First-principles data

We ran r2SCAN on monoclinic SnSi₂Ge₃ in Cm and found that its ΔEf is 0.1 eV atom⁻¹.